[r²SCAN+rVV10] clean Si(001)-(2×1) under +1.5% biaxial strain, neutral Te atom on Si's site, 2.44 nm² supercell: mean length of the Te atom's bonds to the host (in the second atomic layer) = 2.67 Å, mean length of the Te atom's bonds to the host (in the sixth atomic layer) = 2.65 Å, mean length of the Te atom's bonds to the host (in the ninth atomic layer) = 2.66 Å